Ca2Ni3Si8 (Amm2, No. 38) | r2SCAN | cell volume per atom: 15.7 Å³ per atom